When substitutional Nb on the Ti site (Nb_Ti) in Ti2ZnN MAX phase (1 out of 16) is calculated with optPBE-vdW, the N(E) within ~0.4 eV of E_F is 0.572 states/eV per atom.
When a neutral Ta-on-vanadium antisite defect (Ta_V) (5-fold site) in tantalum vanadium germanide (Ta3V7Ge6) (space group P-62m) (cell size N_atoms = 32) is calculated with LAK, the N(E) within ~0.4 eV of E_F is 0.573 states/eV per atom.
When Nb substituting for Ta in TiTaMoAl (space group P4mm) (1 in 8) is calculated with HISS, the N(E) within ~0.4 eV of E_F is 0.358 states/eV per atom.
We ran TPSS on Ga substituting for Si (site 1 of 8) in GeSi8C (space group R3m) (1 in 32) and found that its N(E) within ~0.4 eV of E_F is 0.098 states/eV per atom.
We ran r²SCAN on substitutional Pt on the Cu site (Pt_Cu) in Hf4CuZn intermetallic (space group P4/mmm) (1 out of 4) and found that its N(E) within ~0.4 eV of E_F is 0.587 states/eV per atom.
When HfTi2Ga2 (space group P4/mbm) is calculated with HISS, the N(E) within ~0.4 eV of E_F is 0.668 states/eV per atom, the Hill shear modulus is 99.13 GPa, the modulus of elasticity (Hill average) is 239.6 GPa, the elastic modulus C11 is 274.3 GPa, the elastic modulus C12 is 62.26 GPa and the elastic modulus C13 is 89.51 GPa.
We ran GGA-PBEsol on substitutional Zn on the Ga site (Zn_Ga) in ordered In0.75Ga0.25Bi (space group P-43m) (1 out of 4) and found that its N(E) within ~0.4 eV of E_F is 0.485 states/eV per atom.
We ran HSE06+D3(BJ) on substitutional Cl on the S site (Cl_S) (site 3 of 7) in TaW3S7Te (space group P1) (1 out of 14) and found that its N(E) within ~0.4 eV of E_F is 0.158 states/eV per atom.
When a neutral missing W atom (Va_W) in VW intermetallic (space group Pm-3m) (cell size N_atoms = 32) is calculated with vdW-DF3-opt2, the N(E) within ~0.4 eV of E_F is 0.921 states/eV per atom.
When barium copper zinc oxide (Ba2CuZnO4) (space group P4/mmm) is calculated with HSE, the N(E) within ~0.4 eV of E_F is 0.076 states/eV per atom.
We ran AM05 on substitutional Au on the Ru site (Au_Ru) in TiRuAl5 intermetallic (space group P4/mmm) (1 out of 4) and found that its N(E) within ~0.4 eV of E_F is 0.445 states/eV per atom.
When substitutional S on the O site (S_O) (site 3 of 3) in Ba6O5F (space group C2/m) (1 out of 15) is calculated with HSEsol, the N(E) within ~0.4 eV of E_F is 0.167 states/eV per atom.
We ran r2SCAN+D3(BJ)-ATM on Mg4YAg intermetallic (space group Pmma) and found that its N(E) within ~0.4 eV of E_F is 0.454 states/eV per atom.
We ran HSE on Ni3AuO (space group Pm-3m) and found that its N(E) within ~0.4 eV of E_F is 0.389 states/eV per atom.
We ran HISS on substitutional Mn on the Co site (Mn_Co) (site 2 of 3) in FeCo5Pt6 intermetallic (space group P4/mmm) (with 20% manganese) (remark: doubtful: the cell isn't fully relaxed) and found that its N(E) within ~0.4 eV of E_F is 0.321 states/eV per atom, its spin polarization P close to the Fermi level is -48.34 %, its net magnetic moment of the simulation cell (spin only) is 19.14 Bohr magnetons and its maximum site-projected spin moment is 4.430 Bohr magnetons.
We ran r2SCAN+D3(BJ)-ATM+SOC on PtBiSb (space group P213) and found that its N(E) within ~0.4 eV of E_F is 0.253 states/eV per atom.
When a neutral missing Ta atom (V_Ta) (14-fold site) in zirconium tantalum silicide (Zr2Ta3Si4) (space group P21/c) (cell size N_atoms = 36) is calculated with r²SCAN, the N(E) within ~0.4 eV of E_F is 0.337 states/eV per atom.
We ran r2SCAN+D3(BJ)+SOC on a neutral missing W atom (V_W) in Ta4WRu3 intermetallic (space group I4/mmm) (cell size N_atoms = 32) and found that its N(E) within ~0.4 eV of E_F is 0.730 states/eV per atom.
We ran r²SCAN on substitutional W on the Pt site (W_Pt) (site 2 of 2) in FePt3 intermetallic (space group P4/mmm) (1 out of 24) and found that its N(E) within ~0.4 eV of E_F is 0.655 states/eV per atom, its spin polarization P close to the Fermi level is 3.31 %, its net magnetic moment of the simulation cell (spin only) is 1.801 Bohr magnetons and its maximum site-projected spin moment is 3.520 Bohr magnetons.
We ran GGA-PBEsol on substitutional Co on the Fe site (Co_Fe) (site 1 of 2) in YbFe2 intermetallic (space group P63/mmc) (with 4.17% cobalt) (remark: doubtful) and found that its N(E) within ~0.4 eV of E_F is 3.520 states/eV per atom and its net magnetic moment of the simulation cell (spin only) is 34.96 Bohr magnetons.
When In substituting for Nb in D022 NbPd3 (space group I4/mmm) (1 in 9) is calculated with r²SCAN, the N(E) within ~0.4 eV of E_F is 0.460 states/eV per atom.
When substitutional Fe on the Nb site (Fe_Nb) in 2H-NbSe2 (1 out of 8) is calculated with r2SCAN+rVV10 (remark: doubtful: the cells may be in different spin or electronic states, so their differences needn't come from the stated change), the N(E) within ~0.4 eV of E_F is 0.326 states/eV per atom.
We ran LDA on B2 TiCo (space group Pm-3m) and found that its N(E) within ~0.4 eV of E_F is 1.361 states/eV per atom and its maximum site-projected spin moment is 0.001 Bohr magnetons.
When a neutral missing Hf atom (V_Hf) (site 2 of 2) in magnesium hafnium sulfide (MgHf4S8) (space group C2/m) (cell size N_atoms = 26) is calculated with vdW-DF3-opt2, the N(E) within ~0.4 eV of E_F is 0.029 states/eV per atom.